First-principles data

SrSn0.75Ti0.25O3/Ca0.5Pb0.5Zr0.5Hf0.5O3 on SrSn0.75Ti0.25O3(001); a dielectric-dependent hybrid + spin-orbit coupling; E_v(SrSn0.75Ti0.25O3) - E_v(Ca0.5Pb0.5Zr0.5Hf0.5O3) -1.45 eV; calculated band gap E_g of SrSn0.75Ti0.25O3 5.16 eV; calculated band gap E_g of Ca0.5Pb0.5Zr0.5Hf0.5O3 4.46 eV
In0.0625Ga0.9375N/AlN on GaN(0001); HSE06 + spin-orbit coupling (remark: this method failed a lab check: barrier for holes); E_v(In0.0625Ga0.9375N) - E_v(AlN) 0.574 eV